Calculated properties

Compound & Space group & Case & Functional & Remark & Heat of formation [eV/atom] & measured \\
\hline
Sn2GeN4 & P21/m & - & PBE & doubtful: it includes the strain energy of another functional's geometry & 0.2 & - \\
ordered Mg1.5Zn0.5GeO4 & P-3m1, No. 164 & - & PBEsol & - & -2.2 & - \\
SnGeSe4 & - & sheet & MACE-MPA-0 (machine-learned potential) & - & -0.2 & - \\
CoWP & Pnma & - & PET-OMat-S (machine-learned potential) & - & -0.4 & - \\
B4SbAs3 & P-43m, No. 215 & - & AM05 & - & 0.1 & - \\
ordered Cd0.5Zn0.5S0.75Te0.25 & Pm, No. 6 & - & PBE & - & -0.6 & - \\
Mg5CdO6 & C2/m, No. 12 & - & PBE & - & -2.4 & - \\
ordered NbZr0.5Ti0.5O4 & I4/mmm, No. 139 & - & PBE & doubtful: it includes the strain energy of another functional's geometry & -2.7 & - \\
FeTi2S2Se2 & C2/m, No. 12 & - & PBEsol & - & -1.1 & - \\
Al2InF9 & P-3m1 & - & WC & - & -3.2 & - \\
FeSe & P4/nmm, No. 129 & - & PET-OMat-S (machine-learned potential) & doubtful: it includes the strain energy of another functional's geometry & -0.3 & formation enthalpy -0.39 eV/atom (298 K) \\
Ba2N & R-3m, No. 166 & - & PBEsol & - & -0.5 & - \\
La2CoNi & R3m & - & PBEsol & doubtful: it includes the strain energy of another functional's geometry & -0.1 & - \\
Pb2ZrSnO6 & P4mm, No. 99 & - & r2SCAN & doubtful: it includes the strain energy of another functional's geometry & -2.2 & - \\
Ba2LaTaO6 & C2/m, No. 12 & - & SevenNet-0 (machine-learned potential) & - & -3.1 & - \\
InGaO3 & R-3, No. 148 & - & SevenNet-0+D3(BJ) (machine-learned potential) & - & -1.8 & - \\
rhombohedral LaAlO3 & R-3c & - & PBEsol & doubtful: it includes the strain energy of another functional's geometry & -3.5 & formation enthalpy -3588 kJ/mol for La2Al2O6, or -3.7185 eV/atom (298 K) \\
shandite-type Ni3Sn2S2 & - & - & LDA & doubtful: it includes the strain energy of another functional's geometry & -0.5 & - \\
Zr3WMo2N6 & R3 & - & PBEsol & - & -1.1 & - \\
Cu2InAlO4 & P-3m1 & - & MACE-MPA-0+D3(BJ) (machine-learned potential) & - & -1.7 & - \\
WRuIr2O8 & P2/m, No. 10 & - & rSCAN & doubtful: it includes the strain energy of another functional's geometry & -1.3 & - \\
ordered Cs0.25K0.75Cl & Im-3m, No. 229 & - & PBE & - & -1.9 & - \\
CdZrO3 & R3c, No. 161 & - & PBE & doubtful: it includes the strain energy of another functional's geometry & -2.4 & - \\
CaCdF4 & C2/m, No. 12 & - & SevenNet-l3i5 (machine-learned potential) & - & -3.1 & - \\
ordered SnGe0.5Si5.5C & Cm, No. 8 & - & PBE & - & 0.3 & - \\
SiSeS & Ima2, No. 46 & - & RPBE+D3 & doubtful: it includes the strain energy of another functional's geometry & -0.6 & - \\
AlGa2B3N3P3 & P31m, No. 157 & - & PBE & - & -0.5 & - \\
ordered Mg0.25Zn0.5Cd0.25O & Pm, No. 6 & - & MACE-MPA-0 (machine-learned potential) & - & -1.7 & - \\
As2S3 & - & freestanding sheet & r2SCAN & doubtful: it includes the strain energy of another functional's geometry & -0.2 & - \\
NbWTe4 & Pmn2_1, No. 31 & - & LDA & doubtful: it includes the strain energy of another functional's geometry & -0.3 & - \\
SrCo2As2 & I4/mmm, No. 139 & - & PBE & - & -0.6 & - \\
ordered Pd6ZrGe0.5Si1.5 & P-6, No. 174 & - & PET-OMAD-S (machine-learned potential) & - & -0.7 & - \\